First-principles data

compound  case  functional  remark  C_Q (e²qQ/h) of ¹⁷O [MHz]
amorphous Ga-Zn-O with Ga:Zn = 1:5  O atom (bonded to 1 Ga and 2 Zn; 3.01 Å from the defect) at interstitial H (charge +1; as a hydroxyl; nearest metals Zn at 2.6 Å, Zn at 2.7 Å, Zn at 2.8 Å, Zn at 3.0 Å and Zn at 3.0 Å)  HSE06 on r2SCAN geometries  such values missed their lab check; a learned potential made the glass; includes a lasting rearrangement of the glass  5.24
amorphous phase of In-Ga-Zn-O with 5:1:6 cation stoichiometry  O atom (bonded to 3 In and 1 Zn; 3.24 Å from the defect) at an O vacancy (charge 0; the missing O was bonded to 2 In and 2 Zn; nearest metals Zn at 1.7 Å, In at 1.8 Å, In at 2.0 Å, Zn at 2.4 Å and Zn at 3.1 Å)  HSE06 on r2SCAN geometries  such values missed their lab check; a learned potential made the glass  -2.47